{"compound": "AlN", "space_group": "P63mc", "system": "ordered alloy with Bi on 1 of 8 N sites, wurtzite structure, neutral Al8N7Bi cell of symmetry P3m1, in tension along [0001], other stresses relaxed", "method": "RPBE", "remark": "not checked against measurements; earlier instabilities weren't tested; the crystal gives way abruptly", "ideal tensile strength (first peak of the true stress) [GPa]": 17.0, "engineering tensile strain at the peak stress [%]": 8.8}
{"compound": "O2 Si1", "space_group": "#92", "system": "α-cristobalite structure, in tension along [110], other stresses relaxed", "method": "RPBE", "remark": "the same calculation in r2SCAN missed its lab check; in r2SCAN an instability sets in before the peak; the crystal gives way abruptly", "ideal tensile strength (first peak of the true stress) [GPa]": 56.5}
{"compound": "W", "space_group": "Im-3m", "system": "ordered alloy with Cd on 1 of 16 W sites, neutral W15Cd cell of symmetry Pm-3m, in tension along [100], other stresses relaxed", "method": "DFT-PBEsol", "remark": "not checked against measurements; earlier instabilities weren't tested", "ideal tensile strength (first peak of the true stress) [GPa]": 21.9, "engineering tensile strain at the peak stress [%]": 12.5, "change in the ideal tensile strength from the pure host's [%]": -26.6}
{"compound": "the (30-31)[1-210] symmetric tilt grain boundary in hcp Ru", "system": "pulled along its normal at 0 K with the lateral lattice held, 60-site bicrystal 2.7 Å across at its narrowest with boundaries 12 Å apart, 450 eV cutoff", "method": "DFT (r2SCAN)", "remark": "not checked against measurements; a lower structure of the boundary may exist; the cell's two boundaries interact; usually a few % past an instability", "ideal tensile strength (the highest normal stress) [GPa]": 30.6}
{"compound": "Ga1 N1", "space_group": "#186", "system": "ordered alloy with boron at a site fraction x = 1/8 on the gallium sublattice, wurtzite structure, neutral Ga7BN8 cell of symmetry P3m1, in tension along [0001], other stresses relaxed", "method": "HSE06 on r²SCAN geometries", "remark": "not checked against measurements; earlier instabilities weren't tested", "ideal tensile strength (estimated at r2SCAN's peak strain) [GPa]": 27.7}
{"compound": "C1 Si1", "space_group": "#216", "system": "under a constant hydrostatic pressure of 8 GPa, in tension along [100], other stresses relaxed, stress and strain counted from the hydrostatic state", "method": "DFT-PBEsol", "remark": "not checked against measurements", "ideal tensile strength (first peak of the true stress) [GPa]": 102.9, "engineering tensile strain at the peak stress [%]": 32.5}
{"compound": "Au1 Sn1", "space_group": "#194", "system": "NiAs-type structure, in tension along [0001], other stresses relaxed", "method": "DFT-PBEsol", "remark": "the same calculation in r2SCAN missed its lab check", "ideal tensile strength (first peak of the true stress) [GPa]": 4.65}
{"compound": "Zn substituting for Cu at the Σ5 (210)[001] symmetric tilt grain boundary in fcc Cu", "system": "one Zn atom per 0.14 nm² of boundary, pulled along its normal at 0 K with the lateral lattice held, 30-site bicrystal 3.6 Å across at its narrowest with boundaries 12 Å apart", "method": "DFT (r2SCAN)", "remark": "not checked against measurements; usually a few % past an instability", "ideal tensile strength (the highest normal stress) [GPa]": 18.4}
{"compound": "ZrS2", "space_group": "P-3m1", "system": "1T polytype, in tension along [0001], other stresses relaxed", "method": "r²SCAN+rVV10", "remark": "this method missed its lab check", "ideal tensile strength (first peak of the true stress) [GPa]": 1.48, "ratio of the ideal strength to the Young's modulus": 0.041}
{"compound": "Mo5 Si3", "space_group": "#140", "system": "W5Si3-type structure, in tension along [001], other stresses relaxed", "method": "DFT (r2SCAN)", "remark": "this method missed its lab check; in r2SCAN an instability sets in before the peak", "ideal tensile strength (first peak of the true stress) [GPa]": 29.6, "ratio of the ideal strength to the Young's modulus": 0.084}
{"compound": "F1 Li1", "space_group": "#225", "system": "in tension along [110], other stresses relaxed", "method": "RPBE", "remark": "the same calculation in r2SCAN missed its lab check; in r2SCAN an instability sets in before the peak", "ideal tensile strength (first peak of the true stress) [GPa]": 8.46}
{"compound": "WC", "space_group": "P-6m2", "system": "WC-type structure, under a constant hydrostatic pressure of 4 GPa, in tension along [0001], other stresses relaxed, stress and strain counted from the hydrostatic state", "method": "DFT (r2SCAN)", "remark": "not checked against measurements; in r2SCAN an instability sets in before the peak", "ideal tensile strength (first peak of the true stress) [GPa]": 115.5, "engineering tensile strain at the peak stress [%]": 27.5}
{"compound": "Σ5 (210)[001] symmetric tilt grain boundary in L12 Al3Sc", "system": "pulled along its normal at 0 K with the lateral lattice held, 56-site bicrystal 4.1 Å across at its narrowest with boundaries 13 Å apart, 450 eV cutoff", "method": "RPBE", "remark": "not checked against measurements; usually a few % past an instability", "ideal tensile strength (the highest normal stress) [GPa]": 11.4}
{"compound": "the Σ3 (111)[1-10] symmetric tilt grain boundary in CsCl-type RuAl", "system": "pulled along its normal at 0 K with the lateral lattice held, 28-site bicrystal 4.2 Å across at its narrowest with boundaries 12 Å apart, 450 eV cutoff", "method": "DFT-PBEsol", "remark": "not checked against measurements; usually a few % past an instability", "ideal tensile strength (the highest normal stress) [GPa]": 29.6}
{"compound": "C1 Nb1", "space_group": "#225", "system": "in tension along [100], other stresses relaxed", "method": "DFT (r2SCAN)", "remark": "this method missed its lab check; in r2SCAN an instability sets in before the peak", "ideal tensile strength (first peak of the true stress) [GPa]": 39.8, "ratio of the ideal strength to the Young's modulus": 0.063}